DFT results

With ωB97M-V//r²SCAN+rVV10, we obtain for the reaction Hf* + F* + Zn(C2H5)2(g) → Hf(C2H5)* + ZnF(C2H5)(g) at a top Hf atom (originally bonded to 5 F and 1 O) on amorphous HfO2 with 6.7 F per nm² (1.19 nm² cell) (remark: not checked against measurements; one patch of a glass that a learned potential made; the surface is metastable, as it has a lower form) a ΔE of ligand uptake of 1.04 eV. With DFT (PBEsol), we obtain for a foreign Au atom on the (111) crystal face of nickel (Fm-3m) (unreconstructed, with the B step (close-packed, with a triangular microfacet), on the vicinal (332) surface with terraces 11.3 Å wide, one Au per 7.3 Å of step, with Au in place of a step-edge Ni atom) a vertical position with respect to the bulk-terminated step edge (positive upward) of 0.17 Å, a lateral distance from the unrelaxed step edge (positive towards the lower terrace) of 0.09 Å and a d_min(Au-Ni) of 2.52 Å. Calculations on a Ga atom (neighbours O at 1.82, 1.83, 1.86 and 1.90 Å; nearest metal Ga at 3.12 Å) in non-crystalline In-Ga oxide of metal composition In:Ga = 2:1 (defect-free, quenched sample 1) with HSE06 ΔSCF on r²SCAN geometries (remark: not checked against measurements; a learned potential made the glass) yield a ΔBE(Ga 2p) relative to the Ga mean in the defect-free film of 0.25 eV. With HSE06 hybrid DFT, we obtain for interstitial O in amorphous In-Zn oxide (In:Zn = 1:3) (at a site where it rests at charge 0 as a peroxide ion, with O bonded to Zn at 1.94 Å, In at 2.17 Å, and O bonded to Zn at 1.98 Å, In at 2.24 Å, In at 2.63 Å, Fermi level at the conduction band minimum, against ½O2) (remark: a learned potential made the glass; not checked against measurements, and a related check on crystals missed; a single hole may be bound too weakly; one site in one model) an E_f (q = -1) of 0.76 eV. With ωB97M-V//ωB97X-D3(BJ), we obtain for the gas-phase abstraction Pt(MeCp)(CH3)3 + H → Pt(cyclo[C(CH2)CHCHCHCH])(CH3)3 + H2 (remark: this method missed its lab check on transition metals' reaction enthalpies) a ΔH of reaction at 298 K of -44.1 kJ/mol, a Gibbs free energy of reaction at 100 °C and 1 bar of -49.1 kJ/mol, a Gibbs free energy of reaction at 200 °C and 1 bar of -51.2 kJ/mol, a Gibbs free energy of reaction at 300 °C and 1 bar of -53.5 kJ/mol and a Gibbs free energy of reaction at 400 °C and 1 bar of -56.0 kJ/mol. Calculations on wurtzite Al0.75Sc0.25N alloyed with Ca and Zr at 4.17% and 4.17% of the cation sites, respectively (stress-free, one quasi-random Al32Sc12Zr2Ca2N48 cell) with HSE06 hybrid DFT yield a static k value perpendicular to the c-axis at fixed strain of 9.43 and a c-axis static dielectric constant, strain-clamped of 12.93. With optB88-vdW//rev-vdW-DF2, we obtain for cyclo[CH2CHCHCHCHCH] adsorbed on Si-terminated C49-TiSi2(021) (axes a < c < b) (remark: the same calculation in rev-vdW-DF2 missed its lab check; the surface itself rearranges) a formation energy (reference species: CH4(g), H2(g)) of 5.53 eV. Calculations on fragmentation of a free Rh(C2H4) molecule into C2H4⁺ + Rh⁻ by inelastic electron scattering with B2GP-PLYP-D3(BJ)//ωB97X-D3(BJ) (remark: not checked against measurements; an atom's spin-orbit lowering may be too small) yield a thermochemical onset at 0 K of 11.18 eV. With RPBE//rev-vdW-DF2, we obtain for F atom transfer from adsorbed NbF3 to the Si-terminated NbSi2(10-12) surface, leaving NbF2* (remark: this method puts whole depositions too far uphill; the surface itself rearranges) a reaction energy at infinite separation of the adsorbed species of -0.20 eV. With PBEsol (partly with r²SCAN force constants) + T-matrix and Boltzmann transport, we obtain for Cl on O's site in MgO (Fm-3m) (charge +1, no free-carrier scattering, 1e20 defects/cm³, 300 K, relaxation-time approximation) (remark: the same calculation in r2SCAN missed its lab check on dopants that give free carriers; the defect's scattering is probably a little low) a ν at 50% cumulative κL of 5.5 THz and a mean free path below which phonons carry 50% of the heat of 37 nm. Calculations on the removal of one surface atom as PtH(g) on initially bare Pt(111), after adsorbing 7.5 H per nm² (0.80 nm² cell) with rev-vdW-DF2//r²SCAN+rVV10 (remark: not checked against measurements; an upper bound; r2SCAN+rVV10's magnetism here may be an artefact) yield an E_rem, lowest value among the sites found, any ligands sourced from the surface of 5.89 eV. Calculations on interstitial Cu at the coherent twin boundary on (111) in Si (Fd-3m) (charge +1) with r²SCAN (VASP) (remark: not checked against measurements) yield a defect–fault interaction energy at the energetically preferred fault site, negative if attractive of -0.026 eV.